First-principles data

- Cu7Au2Zn3 in P321: PBEsol (remark: doubtful: it includes the strain energy of another functional's geometry) mixing enthalpy with respect to P-6m2 Cu3Zn and P-6m2 Au3Zn -17.18 meV atom⁻¹
- WMo3Se2Te6 in P3m1: HSE06@PBE theoretical largest E_g near the Fermi energy 0.723 eV, theoretical ε(lowest unoccupied) − ε(highest occupied) 0.723 eV
- ordered Ge1.5Sn1.5N4 in R-3m, no. 166: r2SCAN lattice parameter a 6.122 Å, unit-cell edge length c 14.96 Å
- RuCoAl2 in P4/mmm, (110) surface, 6.2 Å film: PBEsol γ_surf 2.5 J/m^2
- NiBiP in Pca21, (100) surface, 9.0 Å film: PET-OMat-S (machine-learned potential) γ_surf 0.3 J/m^2
- Fe2Ni, (10-10)-oriented film, film thickness ~10 Å, {211}-oriented with respect to the parent cubic axes, Ru in place of the outermost Fe: LDA theoretical band-gap energy 0.0 eV
- IS4Ti2Y in P4/mmm, no. 123: PBEsol lattice parameter a 4.657 Å, unit-cell edge length c 9.058 Å, density 3.717 g/cc, average nearest-neighbor distance 2.447 Å, minimum distance between any two atoms 2.334 Å
- BaFe2Se3 in Pnma, no. 62, (001)-oriented surface, 4.5 Å thick film: PBEsol (remark: not the ground state) average nearest-neighbor distance 2.473 Å, z_max − z_min of the slab's atomic positions 4.765 Å, minimum distance between any two atoms 2.278 Å
- InGa2N3 in Cmc21: HSE06@PBE theoretical largest E_g near the Fermi energy 1.995 eV, theoretical ε(lowest unoccupied) − ε(highest occupied) 1.995 eV
- As2Ga4In3P5 in Cm, no. 8, S_As (next to 3 Ga and 1 In), site fraction 1/4: PBE (remark: doubtful) substitutional energy 0.2 eV
- SSb2SeTe in R3m, no. 160, Sn_Sb (3-fold site), site fraction 1/14: PBE+D3(BJ) theoretical largest E_g near the Fermi energy 0.488 eV, theoretical ε(lowest unoccupied) − ε(highest occupied) 0.000 eV
- β-CSi: PBE lattice parameter a 4.388 Å [experiment: a = 4.36 Å (3C, 298 K)]